Simulation summary

A substitutional Mg atom next to a H interstitial defect in diamond (carbon) (charge +1, spin 1, about C3v symmetry, nucleus: C with 1 H at 1.01 Å and 3 C at 1.51 Å, 2.94 Å from the atom with the most spin) was studied in PBEsol on HSE06 geometries, where its isotropic ¹³C hyperfine coupling a equals -4.18 MHz, its axial ¹³C hyperfine coupling b (A∥ = a + 2b) equals -0.28 MHz and its net spin on the atom (in its Voronoi cell) equals 0.002 electrons.